Calculated properties

We ran r²SCAN on HSE06 geometries on Fe on Si's site in 4H-SiC (P63mc) (4H polytype, charge -1, spin 5/2, on the hexagonal site of Si, about C3v symmetry, nucleus: C with 3 Si at 1.84 to 1.85 Å and 1 Fe at 2.01 Å, 2.01 Å from the atom with the most spin, mean of 3 alike) (remark: in a test radical the isotropic part was over 25% off the all-electron value) and found that its isotropic HFCC for ¹³C is 5.20 MHz and its b(¹³C) (where A∥ = a + 2b) is 3.03 MHz.

When Cl on C's site in C (Fd-3m) (charge +1, spin 1, about C2v symmetry, nucleus: C with 4 C at 1.53 to 1.56 Å, 2.55 Å from the atom with the most spin, mean of 2 alike) is calculated with PBEsol on HSE06 geometries, the isotropic HFCC for ¹³C is 6.72 MHz, the b(¹³C) (where A∥ = a + 2b) is -0.42 MHz and the local spin population from Voronoi analysis is 0.015 electrons.